First-principles data

PBEsol run on RuNi2Ga3 in No. 123 finished: bulk modulus B = 190 GPa
r2SCAN run on In6P3Sb2As in No. 12 finished: bulk modulus B = 69 GPa
PET-OMat-S (machine-learned potential) run on TaCuSi2 in No. 129 finished: bulk modulus B = 161 GPa
SevenNet-0 (machine-learned potential) run on CdBi2HfO6 in No. 146 finished: bulk modulus B = 84 GPa
PET-MAD-S 1.6 (machine-learned potential) run on CuGeAsS in No. 160 finished: bulk modulus B = 69 GPa
BEEF-vdW run on BaLu3 in No. 123 finished: bulk modulus B = 28 GPa
PBEsol run on BeZn3S2Se2 in No. 38 finished: bulk modulus B = 74 GPa
PBEsol run on Ti2VNi in No. 123 finished: bulk modulus B = 162 GPa
PBEsol run on TaMo2 in Fd-3m finished: bulk modulus B = 251 GPa
r2SCAN run on Sc2Ti2O7 in No. 12 finished: bulk modulus B = 147 GPa
MACE-MPA-0 (machine-learned potential) run on CuInPd in P21/m finished: bulk modulus B = 115 GPa
PBEsol run on ZrPdIn in Cmcm finished: bulk modulus B = 127 GPa